HSE06 on r2SCAN geometries run on AsB (F4̄3m), in uniaxial strain normal to (111), lateral lattice held (remark: not checked against measurements) finished: ideal strength under uniaxial strain (estimated at the r2SCAN peak strain) = 30.5 GPa